Calculated properties

## Pd2Pt2GeSi in P-6m2
MACE-MPA-0 (machine-learned potential) results
energy of formation: -0.4 eV/atom